{"compound": "reduced-density amorphous InGaZnO4 (ρ = 5.24 g cm⁻³)", "system": "O atom (bonded to 1 In, 1 Ga and 1 Zn; 3.12 Å from the defect) at an O vacancy holding one H (charge +1; as H on metal; the missing O was bonded to 2 Ga and 1 Zn; nearest metals Ga at 1.8 Å, Ga at 1.9 Å, Zn at 2.6 Å, Zn at 3.0 Å and Zn at 3.2 Å)", "method": "HSE06 on r2SCAN geometries", "remark": "such values missed their lab check; a learned potential made the glass", "¹⁷O QCC (C_Q) [MHz]": 5.37}
{"compound": "amorphous In2O3", "system": "O atom (bonded to 4 In at 2.08 to 2.25 Å), defect-free, quenched sample 1", "method": "LAK on r2SCAN geometries", "remark": "such values missed their lab check; a learned potential made the glass; the sign means little, as η is near 1", "¹⁷O QCC (C_Q) [MHz]": 1.17}
{"compound": "a-InGaZnO (In:Ga:Zn = 2:1:2)", "system": "O atom (bonded to 3 In; 2.96 Å from the defect) at an O vacancy holding two H (charge +2; as one H on metal and a hydroxyl; the missing O was bonded to 3 In and 1 Ga; nearest metals Ga at 1.8 Å, In at 2.3 Å, In at 2.5 Å, In at 2.5 Å and Ga at 3.6 Å)", "method": "HSE06 on r2SCAN geometries", "remark": "such values missed their lab check; a learned potential made the glass", "¹⁷O QCC (C_Q) [MHz]": 5.81}
{"compound": "amorphous indium gallium oxide with an atomic In:Ga ratio of 1:1", "system": "O atom (bonded to 4 In; 3.54 Å from the defect) at an O vacancy holding one H (charge -1; as H on metal; the missing O was bonded to 4 In; nearest metals In at 2.1 Å, In at 2.3 Å, In at 2.3 Å, In at 2.6 Å and Ga at 3.1 Å)", "method": "LAK on r2SCAN geometries", "remark": "such values missed their lab check; a learned potential made the glass; it may ionize in a larger cell; metals trap two of the electrons, and in HSE06 such forms are almost never as stable as charge +1", "¹⁷O QCC (C_Q) [MHz]": 2.00}
{"compound": "amorphous gallium zinc oxide with an atomic Ga:Zn ratio of 2:1", "system": "O atom (bonded to 3 Ga; 3.00 Å from the defect) at interstitial H (charge +1; as a hydroxyl; nearest metals Ga at 2.4 Å, Zn at 2.5 Å, Ga at 2.7 Å, Ga at 2.8 Å and Zn at 2.8 Å)", "method": "HSE06 on r2SCAN geometries", "remark": "such values missed their lab check; a learned potential made the glass", "¹⁷O QCC (C_Q) [MHz]": 5.85}
{"compound": "amorphous gallium zinc oxide with an atomic Ga:Zn ratio of 1:2", "system": "O atom (bonded to 4 Zn; 3.37 Å from the defect) at an O vacancy holding one H (charge -1; as H on metal; the missing O was bonded to 4 Zn; nearest metals Zn at 1.6 Å, Zn at 1.8 Å, Zn at 1.9 Å, Zn at 2.1 Å and Zn at 2.9 Å)", "method": "HSE06 on r2SCAN geometries", "remark": "such values missed their lab check; a learned potential made the glass; it may ionize in a larger cell; metals trap two of the electrons, and in HSE06 such forms are almost never as stable as charge +1", "¹⁷O QCC (C_Q) [MHz]": -2.64}
{"compound": "amorphous indium gallium oxide with an atomic In:Ga ratio of 3:1", "system": "O atom (bonded to 3 In and 1 Ga; 2.77 Å from the defect) at an O vacancy (charge 0; the missing O was bonded to 4 In; nearest metals In at 1.8 Å, In at 2.2 Å, In at 2.3 Å, In at 2.4 Å and Ga at 3.6 Å)", "method": "r2SCAN", "remark": "such values missed their lab check; a learned potential made the glass", "¹⁷O QCC (C_Q) [MHz]": -3.15, "electric field gradient asymmetry parameter": 0.70}
{"compound": "a-InGaZnO (In:Ga:Zn = 10:1:1)", "system": "O atom (bonded to 2 In and 1 Zn; 3.83 Å from the defect) at an O vacancy (charge +2; the missing O was bonded to 3 In; nearest metals In at 1.9 Å, In at 2.2 Å, In at 2.6 Å, In at 3.5 Å and In at 3.7 Å)", "method": "LAK on r2SCAN geometries", "remark": "such values missed their lab check; a learned potential made the glass; the structure isn't a minimum in HSE06; includes a lasting rearrangement of the glass", "¹⁷O QCC (C_Q) [MHz]": 4.64}
{"compound": "a-InGaZnO (In:Ga:Zn = 4:2:3)", "system": "O atom (bonded to 1 In, 1 Ga and 2 Zn; 3.56 Å from the defect) at an O vacancy holding one H (charge +1; as H on metal; the missing O was bonded to 2 In and 2 Ga; nearest metals Ga at 1.8 Å, Ga at 2.1 Å, In at 2.5 Å, In at 2.5 Å and Zn at 3.2 Å)", "method": "LAK on r2SCAN geometries", "remark": "such values missed their lab check; a learned potential made the glass", "¹⁷O QCC (C_Q) [MHz]": -2.26}
{"compound": "a-InGaZnO (In:Ga:Zn = 1:1:2)", "system": "O atom (bonded to 1 In and 3 Zn; 3.73 Å from the defect) at an O vacancy (charge 0; the missing O was bonded to 1 In, 1 Ga and 2 Zn; nearest metals Ga at 1.7 Å, Zn at 1.7 Å, In at 1.8 Å, Zn at 2.3 Å and In at 3.4 Å)", "method": "r2SCAN", "remark": "such values missed their lab check; a learned potential made the glass", "¹⁷O QCC (C_Q) [MHz]": -2.78, "electric field gradient asymmetry parameter": 0.76}
{"compound": "amorphous Ga2O3", "system": "O atom (bonded to 3 Ga at 1.86 to 1.91 Å), defect-free, quenched sample 3", "method": "r2SCAN with semicore states", "remark": "such values missed their lab check; a learned potential made the glass", "¹⁷O QCC (C_Q) [MHz]": 6.43}